Computed values

crystal, symmetry, case, functional, remark, distance between the Rh-Rh neighbours that the load stretches most (at 27.5% tensile strain) [Å], distance between the Rh-Rh neighbours that the load stretches most (at 30% tensile strain) [Å], distance between the Rh-Rh neighbours that the load stretches most (at 32.5% tensile strain) [Å], distance between the Rh-Rh neighbours that the load stretches most (at 35% tensile strain) [Å], distance between the Rh-Rh neighbours that the load stretches most (at 37.5% tensile strain) [Å], distance between the Rh-Rh neighbours that the load stretches most (at 40% tensile strain) [Å]
RhAl, Pm-3m, "tensile loading in the [100] direction, uniaxial stress state", r²SCAN, past the first instability in r2SCAN, 3.795, 3.869, 3.944, 4.018, 4.093, 4.167